Computed values

compound & space group & case & method & remark & result \\
\hline
rock-salt magnesium oxide & - & C atom occupying an O lattice site (C$_{O}$), lowest-energy configuration for each charge state & DD-r2SCAN & not checked against measurements & defect relaxation volume for q = 0 6.8 Å³ \\
NiSi & Pnma & Hf on Ni's site & r²SCAN & - & defect relaxation volume (192-site supercell) 15.0 Å³; minimum interatomic distance between the defect atom and Si 2.50 Å; Δr(Hf), displacement of the defect atom from the site centre 0.28 Å; Bader charge on the Hf point-defect atom 1.39 e \\
monoclinic gallium oxide & - & C–vacancy defect pair (C$_{O}$–V$_{O}$), lowest-energy configuration for each charge state & HSE & not checked against measurements & ΔV$_{rel}$ (q = -2, E$_F$ = E$_V$) 9.1 Å³; V$_{rel}$ (q = -2, E$_F$ = CBM) -5.7 Å³; strain derivative of the defect formation energy, dE_f/dε, for biaxial tension in the (001) plane, q = -2, E$_F$ at the VBM -112 meV/%; dE^f/dε under [100] uniaxial tension, charge state -2, E$_F$ = E$_V$ -104 meV/% \\
C & Fd-3m & N on C's site, in its lowest form at each charge & HSE & - & defect relaxation volume for q = 0 1.5 Å³; rate of change of formation energy with (001) in-plane biaxial tensile strain at charge 0 -78 meV/%; strain derivative of the defect formation energy for uniaxial stress along [110] (tensile strain positive), charge state 0, minimum over defect orientations -119 meV/%; rate of change of the formation energy with uniaxial-stress tensile strain along [110], q = 0, highest value over orientations 41 meV/% \\
rutile tin dioxide & - & oxygen–tin divacancy (V$_{O}$–V$_{Sn}$), lowest-energy configuration for each charge state & r²SCAN & not checked against measurements & ΔV$_{rel}$ (q = -1, E$_F$ = E$_V$) 5.6 Å³; V$_{rel}$ (q = -1, E$_F$ = CBM) -3.0 Å³ \\
IGZO & #10 & Ir atom occupying a Ga lattice site (Ir$_{Ga}$), ordered-cation model, ground-state structure for each q & DD-r2SCAN & not checked against measurements & ΔV$_{rel}$ (q = +1, E$_F$ = E$_V$) 6.8 Å³; V$_{rel}$ (q = +1, E$_F$ = CBM) 10.5 Å³ \\
monoclinic zirconia & #14 & F–H defect pair (F$_{i}$–H$_{i}$), lowest-energy configuration for each charge state & DD-r2SCAN & not checked against measurements & defect relaxation volume for q = 0 4.8 Å³; rate of change of formation energy with (001) in-plane biaxial tensile strain at charge 0 30 meV/%; strain coefficient of the formation energy for uniaxial stress along [100], tension positive, charge state q = 0 19 meV/% \\
Pd$_2$Al$_3$ & #164 & chlorine displaced off-center from the aluminum lattice site, crystallographic position 2d, occupied by Al in the ideal crystal & r²SCAN & - & defect relaxation volume (180-site supercell) 9.4 Å³; minimum interatomic distance between the defect atom and Pd 2.39 Å; Δr(Cl), displacement of the defect atom from the site centre 0.91 Å; Bader charge on the Cl point-defect atom -0.76 e \\
α-quartz silica & #154 & F–F defect pair (F$_{O}$–F$_{O}$), lowest-energy configuration for each charge state & DD-r2SCAN & the pair may not be bound; not checked against measurements & ΔV$_{rel}$ (q = -2, E$_F$ = E$_V$) -4.4 Å³; V$_{rel}$ (q = -2, E$_F$ = CBM) -45.7 Å³; strain derivative of the defect formation energy, dE_f/dε, for biaxial tension in the (001) plane, q = -2, E$_F$ at the VBM 23 meV/%; lowest slope of formation energy vs. tensile strain among defect orientations, uniaxial stress along [100], charge -2, Fermi level at the valence band maximum -42 meV/%; strain coefficient of the formation energy (tension positive) for uniaxial loading along [100] with free lateral relaxation, most positive over orientations, charge -2, Fermi level at E$_V$ 75 meV/% \\
cubic yttrium oxide & #206 & Mn atom occupying an Y lattice site, in its lowest form at each charge & r²SCAN & not checked against measurements & defect relaxation volume for q = 0 -11.1 Å³ \\
L12 scandium trialuminide & - & W atom occupying an Al lattice site (W$_{Al}$) & RPBE & not checked against measurements & defect relaxation volume 2.2 Å³; min. slope of formation energy vs. (001) in-plane biaxial tensile strain across orientational variants of the defect -38 meV/%; maximum dE_f/dε over defect orientations for biaxial tensile strain in the (001) plane 21 meV/%; minimum ∂E$_{form}$/∂ε over orientations, uniaxial tension along [100] with lateral relaxation -40 meV/%; highest slope of formation energy vs. tensile strain among defect orientations, uniaxial stress along [100] 9 meV/% \\
B4 zinc oxide & - & interstitial Li (Li$_{i}$), in the lowest-energy configuration along its migration path & HSE & a rival form or path lies close; not checked against measurements & ΔV$_{rel}$ (q = +1, E$_F$ = E$_V$) 6.1 Å³; V$_{rel}$ (q = +1, E$_F$ = CBM) 8.6 Å³ \\
Al$_2$La & #227 & interstitial Cl (Cl$_{i}$) & r²SCAN & - & defect relaxation volume (192-site supercell) 32.0 Å³; minimum interatomic distance between the defect atom and Al 2.26 Å; Bader charge on the Cl point-defect atom -1.19 e \\
4H-silicon carbide & - & interstitial Al (Al$_{i}$), in the lowest-energy configuration along its migration path & r²SCAN & not checked against measurements & ΔV$_{rel}$ (q = +3, E$_F$ = E$_V$) 11.6 Å³; V$_{rel}$ (q = +3, E$_F$ = CBM) 12.6 Å³ \\
osbornite (titanium nitride) & - & interstitial C (C$_{i}$), in the lowest-energy configuration along its migration path & r²SCAN & not checked against measurements & defect relaxation volume 11.3 Å³ \\
boron nitride & #216 & Co atom occupying a B lattice site (Co$_{B}$), lowest-energy configuration for each charge state & DD-r2SCAN & not checked against measurements & ΔV$_{rel}$ (q = -1, E$_F$ = E$_V$) 10.0 Å³; V$_{rel}$ (q = -1, E$_F$ = CBM) 9.4 Å³; strain derivative of the defect formation energy, dE_f/dε, for biaxial tension in the (001) plane, q = -1, E$_F$ at the VBM -401 meV/%; dE^f/dε under [110] uniaxial tension, charge state -1, E$_F$ = E$_V$ -202 meV/% \\
corundum (alumina) & - & O–O defect pair (O$_{i}$–O$_{i}$), lowest-energy configuration for each charge state & DD-r2SCAN & not checked against measurements & defect relaxation volume for q = 0 24.4 Å³; rate of change of formation energy with (001) in-plane biaxial tensile strain at charge 0 -328 meV/%; strain derivative of the defect formation energy for uniaxial stress along [100] (tensile strain positive), charge state 0, minimum over defect orientations -129 meV/%; rate of change of the formation energy with uniaxial-stress tensile strain along [100], q = 0, highest value over orientations -109 meV/% \\
TiSi & Pnma & N trapped at a vacancy of Si, N next to 5 Ti & r²SCAN & rough, from a coarse k-mesh & defect relaxation volume -3.4 Å³ \\
Al3Hf & I4/mmm & Al on Hf's site, D022 structure & r²SCAN & - & defect relaxation volume (256-site supercell) -2.4 Å³; minimum interatomic distance between the defect atom and Al 2.76 Å; Bader charge on the Al point-defect atom 0.11 e \\
gold & #225 & substitutional In impurity (In$_{Au}$) & r²SCAN & - & defect relaxation volume (216-site supercell) 3.1 Å³; minimum interatomic distance between the defect atom and Au 2.93 Å; Bader charge on the In point-defect atom 0.98 e \\
zinc-blende GaAs & F-43m & As on Ga's site next to O on As's site, in its lowest form at each charge & DD-r2SCAN & - & ΔV$_{rel}$ (q = +1, E$_F$ = E$_V$) -15.5 Å³; V$_{rel}$ (q = +1, E$_F$ = CBM) 2.7 Å³; strain derivative of the defect formation energy, dE_f/dε, for biaxial tension in the (001) plane, q = +1, E$_F$ at the VBM 83 meV/%; lowest slope of formation energy vs. tensile strain among defect orientations, uniaxial stress along [110], charge +1, Fermi level at the valence band maximum -27 meV/%; strain coefficient of the formation energy (tension positive) for uniaxial loading along [110] with free lateral relaxation, most positive over orientations, charge +1, Fermi level at E$_V$ 108 meV/% \\
hafnium monosilicide & #62 & Si on the Hf site (Si$_{Hf}$) & r²SCAN & - & defect relaxation volume (192-site supercell) 1.2 Å³; minimum interatomic distance between the defect atom and Si 2.33 Å; Δr(Si), displacement of the defect atom from the site centre 0.60 Å; Bader charge on the Si point-defect atom -0.17 e \\
monoclinic HfO2 & P21/c & C on O's site next to a vacancy of O, in the lowest form on its migration path & GGA-PBEsol & not checked against measurements & defect relaxation volume for q = 0 5.5 Å³ \\
diamond-cubic Ge & Fd-3m & Y on Ge's site, in its lowest form at each charge & r²SCAN & - & ΔV$_{rel}$ (q = +1, E$_F$ = E$_V$) 14.8 Å³; V$_{rel}$ (q = +1, E$_F$ = CBM) 22.3 Å³; strain derivative of the defect formation energy, dE_f/dε, for biaxial tension in the (001) plane, q = +1, E$_F$ at the VBM -86 meV/%; lowest slope of formation energy vs. tensile strain among defect orientations, uniaxial stress along [110], charge +1, Fermi level at the valence band maximum -108 meV/%; strain coefficient of the formation energy (tension positive) for uniaxial loading along [110] with free lateral relaxation, most positive over orientations, charge +1, Fermi level at E$_V$ 23 meV/% \\